DFT results

| compound | space group | case | theory | remark | CBM effective mass [m0] | experiment |
|---|---|---|---|---|---|---|
| γ-copper(I) iodide | - | - | DFT-PBE | - | 0.15 | electron mass 0.33 m_e (weighted average over directions) |
| wurtzite aluminum nitride | - | (0001) in-plane biaxial strain of -2.25%, no out-of-plane cell relaxation | PW91 | - | 0.32 | - |
| α-rhombohedral boron | - | -0.8% (10-10) biaxial strain | DFT (LDA) | - | 2.04 | unstrained B (β-rhombohedral, R-3m): electron mass 4.5 m_e |
| rock-salt barium sulfide | - | +1% (001) biaxial strain | DFT-PBEsol | doubtful | 0.43 | - |
| ordered Mg0.75Zn0.25Se | #8 | - | DFT-PBE | - | 0.17 | - |
| ordered AlAs0.75P0.25 | #215 | - | DFT-PBEsol | - | 0.30 | - |
| wurtzite CdSe | P63mc | at 2 GPa | rSCAN | - | 0.10 | CdSe (wurtzite, P63mc) at ambient pressure: electron mass 0.13 m_e (300 K) |
| CaCN2 | R-3m | +1.6% biaxial strain in the (0001) plane | DFT-r2SCAN | - | 0.60 | - |
| löllingite (iron diarsenide) | - | uniaxial strain ∥ [100]: -3% | DFT (LDA) | doubtful: the gap is so narrow that the bands may be inverted | 1.82 | - |
| tetragonal BaO2 | I4/mmm | at 2.5 GPa | DFT (LDA) | - | 0.53 | - |
| hexagonal lanthanum oxide | - | - | DFT-PBEsol | doubtful | 1.26 | - |
| sodium azide | #166 | uniaxial strain ∥ [0001]: +3% | DFT (LDA) | - | 1.34 | - |
| ordered Ga0.5Al0.5N | #160 | (0001) in-plane biaxial strain of +1.6%, no out-of-plane cell relaxation | DFT-PBEsol | - | 0.21 | - |
| perovskite potassium magnesium hydride | - | uniaxially strained by -2.25% along [111], zero transverse strain | PBE+D3(BJ) | - | 0.36 | - |
| B1 calcium selenide | - | uniaxial strain ∥ [001]: +0.75% | optB88-vdW | doubtful | 0.39 | - |
| zinc-blende silicon carbide | - | uniaxially strained by +2% along [001], zero transverse strain | mBJ | - | 0.33 | unstrained SiC (zincblende, F-43m): electron mass 0.31 m_e |